Calculated properties

Cu2InSi (P21/m), (100) surface plane, t_film = 7.9 Å by N12 (remark: doubtful: it includes the strain energy of another functional's geometry) → surface energy σ 1.26 J/m2
TaMoS3Te (P2/m), freestanding sheet, 3-layer by r²SCAN+rVV10 (remark: doubtful) → E_vac − EF 5.05 eV